Simulation summary

Crystal, Theory, E_final − E_initial for the jump [eV], Migration barrier [eV]
"Ga migration along O-Sc-O (Sc substituting for Si⁴⁺) at the Si(110)/SiO2 interface (model C, around site 2, Si-O-Si angles 123° and 140°)", PET-MAD (a learned potential), 0.582, 0.604